Simulation summary

Formula	Symmetry	System	Functional	Remark	Result
Ag3 Au1 Sb4 Te4	P$\bar{1}$, triclinic	P$\bar{1}$ ordering, 50% unlike pairs	HSE06 hybrid DFT	doubtful: it includes the strain energy of another functional's geometry	ΔE relative to the Cm configuration -0.979 meV/atom
Au2 Ge1 O4 Sr1	I222, orthorhombic	-2% [010] uniaxial strain	PET-MAD-S 1.6 (machine-learned potential)	-	average volume per atom 17 Å^3/atom